First-principles data

| Formula | Space group | Theory | Mean interatomic distance between strontium and its 9 nearest neighbouring atoms [Å] |
|---|---|---|---|
| CaNi3Si9Sr5 | Amm2 | DFT (r2SCAN) | 3.350 |